Calculated properties

r²SCAN+rVV10 gives the reaction Hf(NMe2)4 → Hf(NMe2)3* + NMe2* (Hf(NMe2)4 = tetrakis(dimethylamido)hafnium) at a full inhibitor layer of isopropanol (bound by iPrOH → C3H7O* + ½ H2; 4.0 per nm²), less one molecule per cell, on clean W(110) (supercell area of 1.48 nm²) (remark: the inhibitors move aside, over an unknown barrier) a Bader charge of the reacting W atom at the transition state of 0.43 e, a Bader charge of the reacting Hf atom at the transition state of 2.44 e and a Bader charge of the reacting N atom at the transition state of -1.18 e.

one-shot HSE06 on r²SCAN+rVV10 orbitals and geometries predicts that an unsupported 7-cation-layer ZrO2 (201) slab cleaved from the antipolar Pbca phase (Miller indices referred to a 10.1 × 5.3 × 5.1 Å cell, clean surface) (remark: this method missed its lab check; the k-mesh can miss a band edge) has an ionisation energy from the bulk band edge (mean of both faces) of 7.10 eV.

r²SCAN predicts that an In atom (with a share of the trapped electrons; neighbours O at 2.11, 2.23, 2.27 and 2.43 Å; nearest metal In at 2.82 Å; 4.17 Å from the defect) at interstitial H (charge -1; as a hydroxyl; nearest metals In at 2.4 Å, In at 2.6 Å, In at 2.6 Å, Ga at 2.7 Å and In at 3.0 Å) in amorphous InGaZnO_x (In/Ga/Zn molar ratio 5/1/3) (remark: such values missed their lab check, which had only other elements; a learned potential made the glass; the structure isn't a minimum in HSE06; it may ionize in a larger cell; metals trap two of the electrons, and in HSE06 such forms are almost never as stable as charge +1) has a QCC C_Q for In-115 of -298 MHz and an EFG asymmetry parameter η of 0.19.

PBEsol predicts that polar orthorhombic (Pca21) HfO2 with Al on 6.25% of the cation sites and compensating vacancies on 1.56% of the O sites (mechanically free, single SQS configuration Hf30Al2O63, uniform polarization flip, spacer layers turn polar and polar layers turn into spacers) (remark: the same calculation in r2SCAN+rVV10 missed its lab check; another path to the same state is lower; real films switch at far lower fields) has a theoretical intrinsic coercivity from the steepest slope of the polarization-reversal path, forward of 13.9 MV/cm and a homogeneous-switching coercive field from the path's steepest slope, backward of 10.6 MV/cm.

PBE0-D3(BJ)//ωB97X-D3(BJ) gives the gas-phase dissociative ionization e⁻ + GeMeBr → GeMe + Br⁺ + 2 e⁻ (remark: not checked against measurements) a thermochemical onset at 0 K of 15.35 eV.

HSE06 at r²SCAN's lattice gives substitutional carbon on the silicon site neighboring substitutional phosphorus on the silicon site in β-silicon nitride (P63/m, hexagonal) (charge -1, C1 symmetry, local vibrational mode: the highest of 5, mainly a stretch of N-P) a wave number within the harmonic approximation of 1318 cm⁻¹.

r²SCAN on r²SCAN+rVV10 geometries gives θ-TaN(0001), with a full layer of NH in the places of the next N (remark: an idealized termination) a work function of 2.96 eV.

ωB97X-D3(BJ) predicts that the gas-phase reaction MoF6 + SiH3NHSiH3 → Mo(N(SiH3)2)F5 + HF (second reactant: a molecular model of an imide bridge; surface modeled: silicon nitride) has a reacting Mo-F bond length in reactant 1 of 1.82 Å, a Mayer bond order of the reacting Mo-F bond in the first reactant of 0.97, a net charge on the Mo atom in reactant 1 by Hirshfeld partitioning of 1.15 e, a separation between the H and N atoms of the second reactant's reacting bond of 1.01 Å and a Mayer bond order in reactant 2 of the H–N bond involved in the reaction of 0.91.

PBE0-D3(BJ) on r²SCAN+rVV10 geometries predicts that one H2 molecule in amorphous organosilicate dielectric (SiCOH) averaging 0.67 methyl groups per silicon atom (simulated as Si27C18O45H54) (at the migration bottleneck of one glass model, centred 1.58 Å from the nearest atom before gas insertion, tightest contact 2.11 Å from guest H to host H) (remark: not checked against measurements; the glass is a bond-switching model) has an overall permeation barrier along the optimal minimum-energy path (MEP) through the glass, referenced to the isolated gas species of 0.03 eV and a diffusion barrier (highest point on the lowest-barrier path through the glass, relative to the lowest-energy site) of 0.17 eV.

r²SCAN+rVV10 predicts that a C atom (bonded to 3 H and Al; one of 2 alike) of intact adsorbed AlMe2Cl on adsorbate-free (111) surface of CoSi2 with Si/Co/Si as its top three atomic layers (surface concentration Γ = 0.91 nm⁻²) (remark: at best metastable, as a reacted form is lower) has a smallest bond length d(C–H) of 1.09 Å, a distance from C to its farthest bonded H neighbor of 1.10 Å, a carbon–aluminum bond length of 1.98 Å and a perpendicular height above the outermost heavy atom of the adsorbate-free substrate of 3.0 Å.

rev-vdW-DF2//r²SCAN+rVV10 predicts that the etch step H2O2(g) → H2O (near the surface, with no covalent bond to it) + O (on its neighbour Ge and a further Si), with the surface's Ge-Si parted (the first reaction of H2O2 near the Si-Ge back bond of (*Ge)(*Si)(*SiH)SiH; Ge in place of one of the site's Si neighbours) on (2×1)-reconstructed Si(100) carrying one H on every dimer atom (cell area 1.18 nm²) (remark: r2SCAN+rVV10 missed its lab check on barriers; another bond may react more easily) has an energy barrier from the adsorbed state of 0.58 eV, an apparent activation barrier relative to the separated reactants of 0.32 eV, an activation energy of the reverse reaction of 4.25 eV and an overall energy barrier (largest energy rise from any state to any later state) of 0.58 eV.

HSE06 gives an O vacancy in amorphous In-Ga-Zn oxide (In:Ga:Zn = 2:1:2) (Fermi level at the conduction band minimum, against ½O2) (remark: a learned potential made the glass; not checked against measurements) a standard deviation across samples of the minimum formation energy plus long-range diffusion barrier, charge +2 of 0.14 eV.